Computed values

r2SCAN+rVV10 predicts that a surface Mo atom (bonded to 10 Mo, and to F and Ta of the adsorbate; level with the adsorbate-free surface's top heavy atom) beside intact adsorbed TaF5 on bare Mo(110) slab (at a coverage of 0.89/nm²) (remark: partly dissociated, with a bond stretched by over 18%) has a d_min(Mo–Mo) of 2.66 Å, an upper end of the Mo–Mo bond-length range of 3.27 Å, a surface–adsorbate Mo–F bond length of 2.24 Å and a surface–adsorbate Mo–Ta bond length of 2.58 Å.

HSE06 hybrid DFT predicts that oxygen vacancy with 2 incorporated hydrogen atoms near the interface of amorphous ZrO2 on amorphous Al2O3 (0.1 Å from interface 1 on the amorphous Al2O3 side) (remark: one site in one model; the passivant doesn't stay bonded at the defect; the defect moves or rebonds away from this site; its depth differs with its charge) has a M_tot (spin) for charge state +3 of 1 Bohr magnetons and a largest atomic Hirshfeld spin population, on Zr, charge state +3 of 0.33 Bohr magnetons.

r2SCAN meta-GGA predicts that As on the Ga site near the interface of Al2O3 on As-terminated GaAs(001) (5.2 Å into GaAs from interface 2, lower As-terminated (001) GaAs against Al2O3, site bonded to 4 As) (remark: one site in one model; the same calculation in HSE06 missed its lab check) has a defect transition level (+2/+1) above EV of GaAs of 0.06 eV and a defect transition level (+1/0) above EV of GaAs of 0.39 eV.

r2SCAN+rVV10 gives one O2 molecule on free-standing graphene with a divacancy whose 4 rim atoms are replaced by N (at the transition state for passing through) (remark: the gas bonds to the opening on its way, and may stay there; the molecule splits and forms again on the way; the molecule can also react with the sheet; within the noise) a 5th highest normal-mode frequency of the guest in the harmonic, frozen-sheet approximation of 88 1/cm.

HSE06 ΔSCF on r2SCAN+rVV10 geometries gives a C atom (in C9H24HfN3; bonded to 3 H and N; one of 3 alike) of the adsorbed product of the step N-H* + Hf(NEtMe)4 → N-Hf(NEtMe)3* + HNEtMe on NH2-terminated α-cristobalite SiO2(101) (4.9 NH2/nm²) (at a coverage of 0.61/nm²) (remark: not checked against measurements; one of several forms of this termination; the surface is metastable, as it has a lower form; the product may have lower forms) a C 1s CLS referenced to C bonded to 3 H and N in free Hf(NMeEt)4, average of 4 like atoms of -1.06 eV.

LAK on r2SCAN geometries predicts that an O atom (bonded to 2 Ga and 1 Zn at 1.81 to 2.08 Å) in a-Ga-Zn-O (cation ratio Ga:Zn = 5:1) (quenched sample no. 6, free of defects) (remark: such values missed their lab check; a learned potential made the glass) has a NQCC C_Q for ¹⁷O of 4.31 MHz.

r2SCAN meta-GGA predicts that Y at the Al position paired with an O-site vacancy in sapphire (Al2O3) (charge state +2) (remark: such values missed their lab check, which had only other elements) has a defect-induced change in the 2p binding energy of one aluminum atom 2.0 Å from the center of the defect (initial-state model, relative to the perfect crystal) of 0.88 eV, a defect-induced change in the 2p binding energy of one aluminum atom 2.8 Å from the center of the defect (initial-state model, relative to the perfect crystal) of 0.47 eV, a defect-induced change in the 2p binding energy of one aluminum atom 3.4 Å from the center of the defect (initial-state model, relative to the perfect crystal) of 0.91 eV and a defect-induced change in the 2p binding energy of one aluminum atom 4.3 Å from the center of the defect (initial-state model, relative to the perfect crystal) of 0.74 eV.

HSE06 hybrid DFT gives Mg at the Zr position paired with Ta at the Zr position in monoclinic ZrO2 (lowest-energy configuration for each charge state) (remark: not checked against measurements) a relaxation volume ΔV_rel of the -2 charge state, Fermi energy at the valence band edge of -2.1 Å³ and a relaxation volume (charge state -2, electron reservoir at the CBM) of -0.9 Å³.

HSE06 hybrid DFT predicts that oxygen vacancy with incorporated fluorine near the interface between amorphous La2O3 and the amorphous SiO2 beneath it (6.1 Å from interface 1 on the amorphous La2O3 side) (remark: one site in one model; a metastable level; includes a wider rearrangement of the stack; involves a charge at which the stack's own anions bond to each other; this method missed its lab check) has a +3/+2 trap level above the valence band edge of amorphous La2O3 of 1.86 eV.

RPBE on rescaled r2SCAN geometries predicts that an extra Br atom in amorphous Ti42Si8N50 (in one cell, at the highest saddle of the easiest endless path, with nearby atoms Ti 2.33, Si 2.39, Ti 2.49, Ti 2.55, N 2.60, N 2.65, N 2.66 Å away, without zero-point energy) (remark: not checked against measurements; an unconverged hop may be higher; for H in metallic glasses such barriers are mostly above the measured ones; a learned potential made the glass) has an activation energy Qp for permeation from gaseous Br2 on a per-atom basis of 4.10 eV.

PBEsol on r2SCAN geometries gives an extra Rh atom in amorphous Sc2O3 (charge 0, mean over cells' lowest sites) (remark: not checked against measurements; a learned potential made the glass; the glass settled further in some cells) an incorporation energy with respect to bulk Rh of 2.66 eV and an incorporation energy relative to an isolated Rh atom of -4.01 eV.

r2SCAN ΔSCF on HSE06 geometries predicts that a Zr atom (bonded to 6 O at 2.03 to 2.28 Å and 1 H at 2.05 Å; bonded to the added H; 5.0 Å into the amorphous Hf0.5Zr0.5O2 from the SiO2/Hf0.5Zr0.5O2 interface nearest the channel's upper face) at interstitial H (charge -1; 4.7 Å into the amorphous Hf0.5Zr0.5O2 from the SiO2/Hf0.5Zr0.5O2 interface nearest the channel's lower face) in a stack of Hf0.5Zr0.5O2/SiO2 on Si(001) (remark: atoms' shifts narrowly missed their lab check; one small model of the interface; a final state kept from drawing electrons into an empty level) has a Zr 3d BE shift (reference: mean peak position inside the amorphous Hf0.5Zr0.5O2, defect absent) of -0.40 eV.

LAK with a full core hole on r2SCAN geometries predicts that the mean spectrum of 8 random O atoms in amorphous multicomponent oxide with In, Ga and Zn cations in a mole ratio of 2:1:3 (defect-free, melt-quenched sample 2, broadened by 1 eV, energy scale aligned to the experimental peak of ZnO) (remark: not checked against measurements; a learned potential made the glass) has an O K-edge XAS cross section at the maximum of the sole peak of 0.99 Mb.

HSE06 on r2SCAN geometries predicts that the recoil ejection of H from the surface of dimerized Si(100) (2×1) precovered with one H per dimer atom and loaded with an additional 1.7 HCl per nm² (primary knock-on atom H, 0.56 Å deeper than the outermost atom, 1 H–Si bond to the slab, directed along the normal toward vacuum, 1.18 nm² cell, 0 K) (remark: the same calculation in r2SCAN missed its lab check on differences between elements' cohesive energies) has an energy cost of removing a neutral hydrogen atom with all atomic positions fixed of 3.49 eV.

ωB97X-D3(BJ) predicts that the product complex (PC) for the ligand exchange SnCl2(g) + AlH(CH3)2(g) → SnHCl(g) + Al(CH3)2Cl(g) (2S+1 = 1) has a length of the Sn–Cl bond that is cleaved in the reaction of 2.58 Å, a Mayer bond index of the Sn-Cl bond that the reaction cleaves of 0.53, a length of the Al–H bond that is cleaved in the reaction of 3.50 Å, a Mayer bond index of the Al-H bond that the reaction cleaves of 0.00, a Sn-H bond distance (bond that forms during the reaction) of 1.76 Å and a Mayer bond index of the Sn-H bond that the reaction creates of 0.95.

TASK predicts that an N vacancy with added 2 H near the interface of Si3N4 on the polar faces of GaN (1.4 Å into the GaN from interface 1, the Ga face, (0001), of GaN against Si3N4) (remark: one site in one model; one charge is only metastable; its depth differs with its charge; the same calculation in HSE06 missed its lab check) has a defect transition level (+1/0) above EV of GaN of 3.21 eV.